Computed values

Calculations on the reaction O-H* + GaCl3 → O-GaCl2* + HCl (first ligand exchange) on α-cristobalite SiO2(101) with 4.9 single silanols per nm² (1.63 nm² cell) with transition-state theory on r2SCAN+rVV10 (remark: this method missed its lab check on barriers) yield a lg(k/s⁻¹) for passage over the barrier from the adsorbed state at 100 °C of 3.6, a lg(k/s⁻¹) for passage over the barrier from the adsorbed state at 200 °C of 5.4, a lg(k/s⁻¹) for passage over the barrier from the adsorbed state at 300 °C of 6.6 and a lg(k/s⁻¹) for passage over the barrier from the adsorbed state at 400 °C of 7.4.